Crystal; Symmetry; System; measured; Functional; Remark; Result
CaAgBi; #186; -; -; r2SCAN; -; net magnetic moment μ 0.00 Bohr magnetons per atom
D88 Ti5Si3; -; P_{i}; -; r2SCAN; -; "E_b of one added P atom 2.41 eV; effective volume of one added phosphorus atom 10.7 Å^3; change in the cell's net magnetic moment due to a single phosphorus interstitial 0.10 Bohr magnetons"
Mn4Ni15Ga; #123; (1 0 2) face; -; r2SCAN; -; surface energy per unit area 2.58 J/m²
La2MgCrO6; #2; -; -; r2SCAN; the magnetic order is undecided; net magnetic moment μ 0.20 Bohr magnetons per atom
Y2Zn3; #71; (1 1 4) face; -; r2SCAN; -; work function Φ 3.37 eV
BaCu2GeS4; #152; -; BaCu2GeS4 (trigonal): density 4.43 g/cm³ (calculated from X-ray cell); r²SCAN+rVV10; -; "crystal density 4.53 g/cm3; decomposition energy ΔE_d (compound minus competing phases) -1 meV per atom; cohesive energy 4.33 eV atom⁻¹"
Li4FeNbW2O12; P1; -; -; r2SCAN; -; average volume per atom 10.2 Å^3/atom
Ce2Zn; #15; -; -; r2SCAN; -; bulk modulus 50 GPa